Calculations on the RhCu3Al6 (11-20) surface [P3m1, trigonal] (8.3 Å thin film) with DFT-HSE06 (remark: doubtful) yield a density of states within about 0.2 eV of the Fermi level of 0.199 states/eV per atom. Calculations on a Cu_Fe center in FeRh2Se4 [P-1, triclinic] (substitution level 1/4) with DFT-r2SCAN yield a density of states within about 0.4 eV of the Fermi level of 0.391 states/eV per atom, a spin polarisation near the Fermi level of -4.76 %, a net spin moment of the cell of 3.567 μB and a largest spin moment on one atom of 3.303 μB. With r2SCAN+SOC, we obtain for a neutral Vac_O center (next to 1 Cr and 2 Sc) in Sc2IrCrO8 [Cmmm, orthorhombic] (cell size N_atoms = 24) a density of states within about 0.4 eV of the Fermi level of 0.357 states/eV per atom, a net spin moment of the cell of 5.293 μB, a largest spin moment on one atom of 1.970 μB and a largest orbital moment on one atom, in size of 0.212 μB. With DFT (LDA), we obtain for Br substituting for S (site 8 of 10) in Hf2ZrTi2S10 [P3m1] (1 in 30) (remark: doubtful) a net spin moment of the cell of 0.307 μB and a largest spin moment on one atom of 0.052 μB.